Calculated properties

Compound & Case & Method & Result \\
\hline
the product complex of the gas-phase reaction Si(CH3)2(N(CH3)2)2 + HOSiH2OSiH2OH → Si(CH3)2(N(CH3)2)(OSiH2OSiH2OH) + HN(CH3)2 & singlet; path: proton relay through the neighboring OH; second reactant: a molecular model of a pair of neighbouring silanols; surface modeled: silica & ωB97X-D3(BJ) & silicon–oxygen distance for the bond that the reaction forms 1.66 angstrom; Mayer bond index of the Si-O bond that the reaction creates 1.05; hydrogen–nitrogen distance for the bond that the reaction forms 1.01 angstrom; Mayer bond index of the H-N bond that the reaction creates 0.97; hydrogen–oxygen distance for the bond that the reaction forms 1.00 angstrom; Mayer bond index of the H-O bond that the reaction creates 0.85 \\
second transition state for Si–O bond cleavage by aqueous F⁻ in the SiO$_2$ cluster model Si(OH)$_3$-OSiH$_3$ & 1 further explicit water, etchant at 1 mol/L, associative path; at this point: Si-O breaks & B3LYP-D4/C-PCM & d(Si–O) for the bond to the leaving group 2.434 angstrom; magnitude of the unstable-mode frequency 99 cm-1 \\
first intermediate in the aqueous cleavage of the Si-O bond of SiF3-OGe(OH)3 (a cluster model of SiGe's oxide) by HF with H3O⁺ & 3 further explicit waters, etchant at 1 mol/L, its parts already together, associative path; at this point: adduct & B3LYP-D4/C-PCM & d(Si–O) for the bond to the leaving group 1.650 angstrom \\
transition state in the vapor-phase reaction of Si(CH$_3$)$_3$(OCH$_3$) and Si(OH)(NH$_2$)$_3$ (product Si(CH$_3$)$_3$(OSi(NH$_2$)$_3$), byproduct CH$_3$OH) & singlet path; second reactant: a molecular model of a silanol on nitride; surface modeled: silicon nitride & ωB97X-D3(BJ) & breaking Si–O bond length 1.90 angstrom; Mayer bond order of the scissile silicon–oxygen bond 0.66; breaking H–O bond length 1.36 angstrom; Mayer bond order of the scissile hydrogen–oxygen bond 0.27; length of the developing silicon–oxygen bond 1.97 angstrom; Si–O Mayer bond order (forming bond) 0.60 \\